At the r2SCAN level, an O atom (bonded to 1 In and 2 Ga; 2.84 Å from the defect) at an O vacancy holding two H (charge 0; as two H on metals; the missing O was bonded to 1 Ga and 3 Zn; nearest metals Zn at 1.7 Å, Zn at 1.9 Å, Zn at 2.5 Å, Ga at 3.1 Å and In at 3.4 Å) in amorphous InGaZnO4 (remark: such values missed their lab check; a learned potential made the glass) shows a ¹⁷O C_Q of 5.74 MHz and an asymmetry parameter of the nuclear quadrupole interaction of 0.77. At the HSE06 on r²SCAN geometries level, an O atom (bonded to 1 In, 1 Ga and 1 Zn; to 1 Ga and 2 Zn without the defect; 2.57 Å from the defect) at an O vacancy (charge +2; the missing O was bonded to 2 In, 1 Ga and 1 Zn; nearest metals In at 2.2 Å, Ga at 2.3 Å, In at 2.3 Å, Zn at 2.9 Å and Zn at 3.4 Å) in amorphous InGaZnO_x (In/Ga/Zn molar ratio 2/1/3) (remark: such values missed their lab check; a learned potential made the glass; includes a lasting rearrangement of the glass) shows a ¹⁷O C_Q of 5.40 MHz.